First-principles data

1. KSr2BiTe4 (P4/mmm): r²SCAN magnetic moment 0.00 μB/atom
2. LiTlPo (R-3m): r2SCAN+rVV10 mean atomic volume 32.1 Å³/atom
3. CsSiON (Pca21): r²SCAN magnetic moment 0.00 μB/atom
4. Bi3InTe6 (R3m): HSE calculated energy band gap 0.49 eV
5. KVF3 (I4/mcm): r2SCAN+U crystallographic density Dx 3.47 g/cm^3, decomposition energy ΔEd (compound minus competing phases) -22 meV atom⁻¹
6. MgVH4 (R-3m): GGA-PBE calculated energy band gap 0.00 eV
7. AgYTe2 (P-421m): HSE magnetic moment 0.00 μB/atom
8. Cs2AgCl4 (P21/m): HSE calculated energy band gap 1.48 eV
9. KFePO4 (P-1): r2SCAN+U site magnetic moment (max.) 3.48 μB, net magnetization 0.00 T, energy of the lowest non-ferromagnetic order relative to the ferromagnetic state -7 meV per magnetic atom
10. NiOsAl2 (Fm-3m): r²SCAN crystallographic density Dx 9.91 g/cm^3, atomisation energy per atom 5.56 eV/atom, N(EF) 0.46 per eV per atom
11. chalcopyrite CuBSe2: an optimally tuned hybrid (PBE-based, with a spin-orbit correction) calculated smallest vertical gap minus fundamental gap at the optimally tuned hybrid level 0.00 eV
12. Dy2CuO4 (Cmce): GGA-PBEsol crystallographic density Dx 8.78 g/cm^3, N(EF) 0.13 per eV per atom